Task: estimate the r2SCAN+rVV10 result for double perovskite Sr2CdTeO6.
Answer: bulk modulus B0 134 GPa

Q: What does DFT-r2SCAN give for ScHfB4 (space group Pmmm)?
A: The bulk modulus B0 is 227 GPa.

Q: What does DFT-r2SCAN give for PaFeAl (space group C2/m)?
A: The bulk modulus B0 is 115 GPa.

Q: What does r2SCAN+rVV10 give for KDyS2 (space group R-3m)?
A: The bulk modulus B0 is 50 GPa.

Q: What does DFT-r2SCAN give for Cu3Au-type Sc3In?
A: The bulk modulus B0 is 66 GPa.

Q: What does DFT-r2SCAN give for Sc16RuMo7O48 (space group Fmmm)?
A: The bulk modulus B0 is 196 GPa.

Task: estimate the DFT-r2SCAN result for RuIr7 (space group Fm-3m).
Answer: bulk modulus B0 378 GPa

Task: estimate the DFT-r2SCAN result for La3Zn3Ge2SbO14 (space group P321).
Answer: bulk modulus B0 118 GPa

Task: estimate the DFT-PBEsol result for Zr5NiSn3 (space group P63/mcm).
Answer: bulk modulus B0 121 GPa

Task: estimate the DFT-r2SCAN result for TaWB (space group Cm).
Answer: bulk modulus B0 298 GPa

Q: What does r2SCAN+rVV10 give for Y3Si6N11 (space group P4bm)?
A: The bulk modulus B0 is 152 GPa.

Task: estimate the DFT-r2SCAN result for MgIrGa (space group I212121).
Answer: bulk modulus B0 139 GPa